With HSE06, we obtain for CaCoOS (space group Cmc21) a volume of 17.1 Å³ per atom. Calculations on CsHO (space group Cmc21) with SevenNet-0 (machine-learned potential) yield a volume of 19.2 Å³ per atom. Calculations on Cu3Ir4Sn2 (space group P-3m1) with HISS yield a volume of 14.4 Å³ per atom. Calculations on Ba2TlTaO6 (space group Fm-3m) with HSE06+BSE yield a refractive index at 589 nm with excitons of 2.278. With r²SCAN, we obtain for MgSe (magnesium selenide) (space group Pmmn) a lowest optical phonon at the zone centre (negative if imaginary) of 40.67 cm⁻¹, a mean lattice thermal conductivity at 300 K of 6.529 W/(m K) and a mean lattice thermal conductivity at 300 K with a single isotope of each element of 6.795 W/(m K). With PBEsol, we obtain for NaAgLi2ZrO4 (space group Cm) an energy of formation of -2.03 eV per atom. With HSE06, we obtain for Hf3Ge3N8 (space group R-3m) a calculated band gap of 0.62 eV. With MACE-MPA-0 (machine-learned potential), we obtain for Ga5As4Sb (space group Cm) a lowest optical phonon at the zone centre (negative if imaginary) of 55.93 cm⁻¹. Calculations on Hg5S4Se (space group I4/mmm) with HSE06 yield a volume of 21.5 Å³ per atom. Calculations on ScMnRh2 (space group P4/mmm) with r²SCAN yield a density of states within about 0.4 eV of the Fermi level of 0.446 states/eV per atom, a spin polarisation near the Fermi level of 28.97 % and a largest spin moment on one atom of 4.039 μB. With r²SCAN, we obtain for Ta5Cr (space group C2/m) ([001] axis strained by +2%, remaining dimensions unchanged) (remark: without LO-TO splitting) a top optical phonon of 229 cm⁻¹. Calculations on SiGeSe4O12 (space group P-1) with r²SCAN (remark: doubtful) yield a hole mass (harmonic mean over directions) of 3.501 m_e. Calculations on CdHgSTe (space group Cm) with PBEsol yield a volume of 29.4 Å³ per atom. Calculations on Mg3Pt6Co2Ni (space group C2/m) with HSE06 (remark: doubtful: the cell isn't fully relaxed) yield a volume of 14.6 Å³ per atom. With evGW@r2SCAN, we obtain for Ca6Se3O2 (space group C2/m) (+0.5% (001) biaxial strain) a calculated smallest direct gap of 2.085 eV. With HSE06+BSE, we obtain for LiYCl4 (space group C2/m) a binding energy of the lowest direct exciton of 1.226 eV and a refractive index at 589 nm with excitons of 1.882.